First-principles data

chalcopyrite zinc silicon arsenide (I$\bar{4}$2d, no. 122), temperature: 900 by Boltzmann equation in r²SCAN+rVV10 => mean lattice thermal conductivity at 900 K by the Boltzmann equation in r2SCAN 6.29 W/(m K), lattice thermal conductivity in its worst direction at 900 K by the Boltzmann equation in r2SCAN 5.91 W/(m K), ratio of the best direction's lattice thermal conductivity to the worst's at 900 K by the Boltzmann equation in r2SCAN 1.10, mean width of the phonons, as a share of their frequency, at 900 K by the Boltzmann equation in r2SCAN 2.04 %
Al4C2SeS (I-4), temperature: 900 by Boltzmann equation in r²SCAN => mean lattice thermal conductivity at 900 K by the Boltzmann equation in r2SCAN 9.86 W/(m K), lattice thermal conductivity in its worst direction at 900 K by the Boltzmann equation in r2SCAN 9.65 W/(m K), ratio of the best direction's lattice thermal conductivity to the worst's at 900 K by the Boltzmann equation in r2SCAN 1.07, mean width of the phonons, as a share of their frequency, at 900 K by the Boltzmann equation in r2SCAN 1.62 %, share of the lattice thermal conductivity that is tunnelling between modes at 900 K by the Boltzmann equation in r2SCAN 3.25 %
GeN$_3$P (P2$_1$, no. 4), temperature: 900 by Boltzmann equation in r²SCAN => mean lattice thermal conductivity at 900 K by the Boltzmann equation in r2SCAN 14.92 W/(m K), lattice thermal conductivity in its worst direction at 900 K by the Boltzmann equation in r2SCAN 13.43 W/(m K), ratio of the best direction's lattice thermal conductivity to the worst's at 900 K by the Boltzmann equation in r2SCAN 1.25, mean width of the phonons, as a share of their frequency, at 900 K by the Boltzmann equation in r2SCAN 2.06 %, share of the lattice thermal conductivity that is tunnelling between modes at 900 K by the Boltzmann equation in r2SCAN 1.99 %